First-principles data

v2-sregTM run on Pd2Au3Sn2 in C2/m, (010) face, d_slab = 3.5 Å finished: E_vac − EF = 4.6 eV
HSE06+D3(BJ) run on Zr4TaS10 in C2/m, two-dimensional (2D) nanosheet, 2 ML finished: E_vac − EF = 5.3 eV
HSE run on MgMnSi in P4/nmm, (100) face, d_slab = 3.8 Å (remark: doubtful) finished: E_vac − EF = 4.0 eV
HISS run on Ta8Au in I4/mmm, (001) face, d_slab = 5.1 Å finished: E_vac − EF = 3.7 eV
r²SCAN+SOC run on BaPtPdIn2 in P4/nmm, (100) face, d_slab = 7.1 Å (remark: doubtful: the cells may differ in a second way, such as a distortion that only some of them made, so their differences needn't come from the stated change) finished: E_vac − EF = 3.5 eV
GGA-PBEsol run on Nb2Sn3 in Cmce, (001) face, d_slab = 14.2 Å finished: E_vac − EF = 4.3 eV
r²SCAN+SOC run on NbW4S5Se5, Bi atom occupying a Se lattice site (site 1 of 5) in a sheet, 1/10 substitution (remark: doubtful) finished: E_vac − EF = 5.2 eV
GGA-PBEsol run on Ti2Rh6B in Fm-3m, (111) face, d_slab = 4.5 Å finished: E_vac − EF = 5.1 eV
r²SCAN run on YFeF6 in Fm-3m, (110) face, d_slab = 8.7 Å finished: E_vac − EF = 6.6 eV
vdW-DF2 run on HfNi2Si2 in P4/nmm, (100) face, d_slab = 3.7 Å finished: E_vac − EF = 4.7 eV
r²SCAN run on Ti2Mo2CN in Imm2, (010) face, d_slab = 6.3 Å finished: E_vac − EF = 3.9 eV
GGA-PBEsol run on TiTaAl4 in Cmcm, (010) face, d_slab = 12.2 Å finished: E_vac − EF = 4.2 eV